DFT results

HSEsol gives the (010) face of monoclinic magnesium silver indium sulfide (Mg₂AgInS₄) in Cm, monoclinic (6.1 Å thick film) a calculated smallest direct gap of 2.046 eV.

rVV10 predicts that a two-dimensional structure of monoclinic ordered Hf₀.₅Ti₀.₅Se₁.₇₅Te₀.₂₅ in Pm, monoclinic (thickness 1 layer) has a formation energy from the elements of -1.00 eV/atom.

r²SCAN predicts that trigonal yttrium hafnium nitride (YHf₂N₃) in P-3m1, trigonal has a cell volume per atom of 12.4 Å³ per atom.

PBEsol predicts that hexagonal titanium tungsten aluminum carbide (Ti₂W₂AlC₃) in P6₃mc, hexagonal has an average DOS within approximately ±0.4 eV of the Fermi level of 0.281 states/eV per atom, a polycrystalline shear modulus in the Voigt-Reuss-Hill approximation of 172.2 GPa, a Young's modulus (Voigt–Reuss–Hill average) of 416.0 GPa, a single-crystal elastic constant C11 of 484.6 GPa, a single-crystal elastic constant C12 of 126.9 GPa and a single-crystal elastic constant C13 of 131.8 GPa.